[DFT-r2SCAN] orthorhombic TaCa2RbO5 (Immm, orthorhombic): computed bandgap = 3.71 eV
[DFT-r2SCAN] orthorhombic CaSr3K2Rb2P4 (Fmm2, orthorhombic): computed bandgap = 1.52 eV
[DFT-HSE06] Sb2S5 (C2/c): computed bandgap = 0.93 eV
[DD-r2SCANH] orthorhombic Zn3PbSeTe3 (Pmm2, orthorhombic): computed bandgap = 1.64 eV
[DFT (LDA)] monoclinic GaAlTe3 (Cc, monoclinic), +1% biaxial strain in the (100) plane (remark: doubtful: the k-points may have missed a band edge, or a crossing of bands): computed bandgap = 0.37 eV
[DFT-HSE06] CsRb3H4Se4 (P1), -2% uniaxial strain along [100]: computed bandgap = 3.64 eV
[r2SCAN+SOC] monoclinic BiSn2Au (C2/m, monoclinic): computed bandgap = 0.00 eV
[BLYP] MgPbCdZnTe4 (P2/m): computed bandgap = 0.00 eV
[B1WC] Zn3AsBrCl2 (Pm): computed bandgap = 2.04 eV
[DFT (LDA)] trigonal Ag2CaTe2 (P-3m1, trigonal): computed bandgap = 0.71 eV
[vdW-DF-cx] CrNi5 (Cmmm): computed bandgap = 0.00 eV
[DFT-r2SCAN] tetragonal Cd2CuTi2Zr (I4/mmm, tetragonal), on the lattice of ZrTi2CuIn2: computed bandgap = 0.00 eV